compound, case, theory, remark, change in standard Gibbs free energy at 25 °C [kJ/mol]
"the aqueous conversion of [Fe(HCO3)(OH)(H2O)4]⁺ (octahedral, sextet, ligand bound by 1 O, protonated at O) to [Fe(HCO3)(OH)(H2O)3]⁺ (octahedral, sextet, ligand bound by 2 O, protonated at O)", "balanced by liquid water; ligand, in any protonation state: carbonate", ωB97M-V/SMD//B3LYP-D4 with no outer waters, not checked against measurements, 4.2
"the aqueous conversion of [Zn(C2O4)(OH)(H2O)2]⁻ (distorted trigonal bipyramidal, singlet, ligand bound by 2 carboxyl O) to [Zn(C2O4)(OH)(H2O)3]⁻ (octahedral, singlet, ligand bound by 2 carboxyl O)", "balanced by liquid water; ligand, in any protonation state: oxalate", r²SCAN-D4/SMD//B3LYP-D4 with no outer waters, not checked against measurements, 9.6